1. Si(100)-(2×1), with one H on each dimer atom, band of the antisymmetric Si-O stretch of O bonded to C and Si (mixed with the skeletal bend at Si bonded to C, two O and Si; one mode per cell) at the reacting site after the step Si-H* + Si(nPr)(OMe)3 → Si-Si(nPr)(OMe)2* + MeOH, 1.2 nm² cell: DFT-PBEsol (remark: the product may have lower forms) harmonic wavenumber 792 cm-1
2. low quartz (silicon dioxide), O_{i}-O_{i} complex, charge +1, C1 but nearly C2 symmetry, local vibrational mode: the only one, mainly a stretch of O-O: RPBE at r²SCAN's lattice (remark: its lab check passed, but had no case like this) harmonic wavenumber 1633 cm-1
3. β-silicon nitride, C_{Si} defect, charge +1, Cs symmetry, local vibrational mode: the 2nd highest of 2: HSE06 at r²SCAN's lattice harmonic wavenumber 1230 cm-1
4. hydroxylated monoclinic HfO2(-111), with 2.3 terminal OH, 2.3 bridging OH and 2.3 H2O per nm², band of the O-H stretch of OH bonded to Hf (3 modes per cell), 1.3 nm² cell: rev-vdW-DF2 (remark: such values missed their lab check in r2SCAN+rVV10) harmonic wavenumber (intensity-weighted mean) 3669 cm-1